DFT results

InAgTe₂(100) surface (#113), 11.0 Å film
functional: GGA-PBE
ionization energy: 5.09 eV

ordered Sr₀.₅Ca₀.₅H₂(100) surface (#31), 3.7 Å film
functional: PBE0@PBE
ionization energy: 6.18 eV

Ga₂AlAsSb₂(100) surface (#44), 8.6 Å film
functional: GGA-PBE
ionization energy: 4.70 eV

zinc-blende AlAs(110) surface, 6.0 Å film
functional: r2SCAN+D3(BJ)
ionization energy: 5.60 eV
measured: AlAs (F-43m): ionisation energy 6 eV